crystal, space group, case, theory, remark, result
cubic Gd2O3, -, "ruthenium substitutional on gadolinium (site 1 of 2), 1 of 16 replaced", PBEsol, -, net spin moment of the cell 106 μB; largest spin moment on one atom 6.847 μB
monoclinic GeInS4Y, "P21, monoclinic", "bromine substitutional on sulfur (site 1 of 4), 1 of 16 replaced", LAK, -, net spin moment of the cell 1 μB; largest spin moment on one atom 0.286 μB
orthorhombic FeNi5Pt2, "Cmmm, orthorhombic", "neutral oxygen interstitial defect, simulation box of 32 atoms", HSE06, doubtful, net spin moment of the cell 35.41 μB
WZ InP, -, "manganese substitutional on indium, 1 of 18 replaced", PBEsol, -, net spin moment of the cell 4 μB; largest spin moment on one atom 3.480 μB
CsRbHgTe, F-43m, "neutral Rb vacancy, 32-atom cell", r2SCAN, -, net spin moment of the cell 1 μB; largest spin moment on one atom 0.201 μB
monoclinic Na5O6Pu, "C2/m, monoclinic", "neutral vacancy on the sodium sublattice (site 2 of 3), simulation box of 36 atoms", LDA+U, -, net spin moment of the cell 4 μB; largest spin moment on one atom 1.323 μB
monoclinic BeNa2S2, "C2/c, monoclinic", "phosphorus substitutional on sulfur, 1 of 12 replaced", r2SCAN, -, net spin moment of the cell 1.002 μB; largest spin moment on one atom 0.333 μB
cubic NpO2, "Fm-3m, cubic", "tantalum substitutional on neptunium, 1 of 8 replaced", PBEsol, -, net spin moment of the cell 22 μB; largest spin moment on one atom 2.829 μB
RbRuCl6, R-3m, "F substituting for Cl, 1 in 24", r2SCAN, -, net spin moment of the cell 0.000 μB; largest spin moment on one atom 1.900 μB
orthorhombic MgO8Si2Zn3, "Imm2, orthorhombic", "neutral vacancy on the zinc sublattice (4-fold site), simulation box of 28 atoms", PBEsol, -, net spin moment of the cell 2 μB; largest spin moment on one atom 0.283 μB
InS, -, "Ge substituting for In in a sheet, 1 in 18", r2SCAN, doubtful, net spin moment of the cell 0.500 μB; largest spin moment on one atom 0.074 μB
tetragonal Ca3Ga2O6, "I4/mmm, tetragonal", "nitrogen substitutional on oxygen (2-fold site), 8.33% N-doped", TM, -, net spin moment of the cell 1 μB; largest spin moment on one atom 0.537 μB
tetragonal O5Rb4Rh, "I4, tetragonal", "nitrogen substitutional on oxygen (site 1 of 2), 1 of 15 replaced", PBEsol, -, net spin moment of the cell 6 μB; largest spin moment on one atom 1.161 μB
trigonal HfPt2S3Se3, "P3m1, trigonal", "phosphorus substitutional on sulfur (site 1 of 3), 1 of 12 replaced", LDA, "doubtful: the moment doesn't fit the electron count, so bands are partly filled on this k-mesh", net spin moment of the cell 0.552 μB; largest spin moment on one atom 0.087 μB
zinc-blende AlP, -, "vanadium substitutional on aluminum, 1 of 27 replaced", RS-DDH, -, net spin moment of the cell 2 μB; largest spin moment on one atom 1.897 μB
orthorhombic MgGeN2, Pna21, "Zn substituting for Ge, 1 in 8", PBEsol, -, net spin moment of the cell 2 μB; largest spin moment on one atom 0.319 μB